transition-state theory on optB88-vdW//r2SCAN+rVV10 predicts that the reaction RuO4 → RuO3* + O* at a full inhibitor layer of iodoethane (bound by EtI → C2H4* + I* + ½ H2; 2.5 per nm²), less one molecule per cell, on bare Ru(0001) (1.57 nm² cell, gas at 10 Pa) (remark: not checked against measurements; its electronic state is in doubt; with estimated vibrations) has a log10 of the net rate per site in s⁻¹, ignoring competing reactions (150 °C) of 4.3, a log10 of the net rate per site in s⁻¹, ignoring competing reactions (250 °C) of 4.3 and a log10 of the net rate per site in s⁻¹, ignoring competing reactions (350 °C) of 4.2.
transition-state theory on r2SCAN+rVV10 gives the reaction [C5HF6O2]* + Mo(CO)6 → [C5HF6O2]Mo(CO)5* + CO at a full inhibitor layer of hexafluoroacetylacetone (enol) (bound by Hhfac + NH2* → C5HO2F6* + NH3; 1.7 per nm²), less one molecule per cell, on a-Si3N4 with 4.3 NH2/nm² and 4.3 NH/nm² (1.16 nm² cell, gas at 10 Pa) (remark: not checked against measurements; its edge-sharing tetrahedra may be unusually reactive; one patch of a glass that a learned potential made; the slab has a lower form; with estimated vibrations) a log10 of the net rate per site in s⁻¹, ignoring competing reactions (150 °C) of -9.6, a log10 of the net rate per site in s⁻¹, ignoring competing reactions (250 °C) of -7.7 and a log10 of the net rate per site in s⁻¹, ignoring competing reactions (350 °C) of -6.4.
transition-state theory on r2SCAN+rVV10 gives the reaction O-H* + Ru(EtCp)(NC4H4) → O-Ru(EtCp)* + pyrrole (Ru(EtCp)(NC4H4) = (ethylcyclopentadienyl)(pyrrolyl)ruthenium) at a full inhibitor layer of bis(dimethylamino)dimethylsilane (bound by SiMe2(NMe2)2 + H* → SiC4H12N* + C2H7N; 0.7 per nm²) on methylated a-SiO2 representing SiOCH, with surface densities of 2.8 nm⁻² for Si-CH3 and 1.4 nm⁻² for OH (1.45 nm² cell, gas at 10 Pa) (remark: not checked against measurements; from a constrained structure, not a true saddle; one patch of a glass that a learned potential made; the slab may have a lower form; the true top may be higher; with estimated vibrations) a log10 of the net rate per site in s⁻¹, ignoring competing reactions (150 °C) of -12.9, a log10 of the net rate per site in s⁻¹, ignoring competing reactions (250 °C) of -9.8 and a log10 of the net rate per site in s⁻¹, ignoring competing reactions (350 °C) of -7.8.
transition-state theory on optB88-vdW//r2SCAN+rVV10 predicts that the reaction MoO2Cl2 → MoO2Cl* + Cl* at a full inhibitor layer of benzenethiol (bound by PhSH → C6H5S* + ½ H2; 2.8 per nm²) on bare TiN(100) slab (1.78 nm² cell, gas at 10 Pa) (remark: not checked against measurements; from a constrained structure, not a true saddle; the inhibitors move aside, over an unknown barrier; the product can fall back, so it assumes a further step that takes 1 s; with estimated vibrations) has a log10 of the net rate per site in s⁻¹, ignoring competing reactions (250 °C) of 4.2, a log10 of the net rate per site in s⁻¹, ignoring competing reactions (400 °C) of 2.9 and a log10 of the net rate per site in s⁻¹, ignoring competing reactions (550 °C) of -0.1.
transition-state theory on HSE06-D3(BJ)//r2SCAN+rVV10 predicts that the reaction Ru(tmm)(CO)3 → Ru(tmm)(CO)2* + CO (Ru(tmm)(CO)3 = tricarbonyl(trimethylenemethane)ruthenium) at a full inhibitor layer of acetic acid (bound by AcOH + OH* → C2H3O2* + H2O; 6.7 per nm²) on amorphous HfO2 with 6.7 OH/nm² (1.19 nm² cell, gas at 10 Pa) (remark: not checked against measurements; a structure isn't fully relaxed; a surface atom is drawn up, over an unknown barrier; from a constrained structure, not a true saddle; one patch of a glass that a learned potential made; other bonds change too; the final products' energy is unknown; with estimated vibrations) has a log10 of the net rate per site in s⁻¹, ignoring competing reactions (150 °C) of -49.2, a log10 of the net rate per site in s⁻¹, ignoring competing reactions (250 °C) of -39.9 and a log10 of the net rate per site in s⁻¹, ignoring competing reactions (350 °C) of -33.6.
transition-state theory on r2SCAN+rVV10 predicts that the reaction Hf(NMe2)4 → C8H23HfN4* + H* (by C-H scission; Hf(NMe2)4 = tetrakis(dimethylamido)hafnium) at a full inhibitor layer of methanethiol (bound by MeSH → CH3S* + ½ H2; 6.1 per nm²), less one molecule per cell, on bare Cu(111) (1.48 nm² cell, gas at 10 Pa) (remark: not checked against measurements; a product has no bond to the surface, and might desorb; assumes that the H is carried off; the inhibitors move aside, over an unknown barrier; with estimated vibrations) has a log10 of the net rate per site in s⁻¹, ignoring competing reactions (150 °C) of -7.2, a log10 of the net rate per site in s⁻¹, ignoring competing reactions (250 °C) of -6.8 and a log10 of the net rate per site in s⁻¹, ignoring competing reactions (350 °C) of -6.6.
transition-state theory on r2SCAN+rVV10 predicts that the reaction MoCl5 → MoCl4* + Cl* at a full inhibitor layer of C6H6 (bound by C6H6 → C6H5* + ½ H2; 2.7 per nm²), less one molecule per cell, on clean W(110) surface (1.48 nm² cell, gas at 10 Pa) (remark: not checked against measurements; from a constrained structure, not a true saddle; the product can fall back, so it assumes a further step that takes 1 s; with estimated vibrations) has a log10 of the net rate per site in s⁻¹, ignoring competing reactions (250 °C) of -0.1, a log10 of the net rate per site in s⁻¹, ignoring competing reactions (400 °C) of 0.2 and a log10 of the net rate per site in s⁻¹, ignoring competing reactions (550 °C) of 0.3.
transition-state theory on optB88-vdW//r2SCAN+rVV10 predicts that the reaction Mo(NMe2)4 → Mo(NMe2)3* + NMe2* (with further changes of bonds; Mo(NMe2)4 = tetrakis(dimethylamido)molybdenum) on OH-covered Cu2O(100) (5.6 bridging OH per nm²), a model for native Cu oxide (1.43 nm² cell, gas at 10 Pa) (remark: r2SCAN+rVV10 missed its lab check on sticking probabilities; a lower path may exist; its electronic state is in doubt; other bonds change too; the product can fall back, so it assumes a further step that takes 1 s; with estimated vibrations) has a log10 of the net rate per site in s⁻¹, ignoring competing reactions (150 °C) of -0.1, a log10 of the net rate per site in s⁻¹, ignoring competing reactions (250 °C) of -1.3, a log10 of the net rate per site in s⁻¹, ignoring competing reactions (350 °C) of -3.6 and a log10 of the net rate per site in s⁻¹, ignoring competing reactions (450 °C) of -5.4.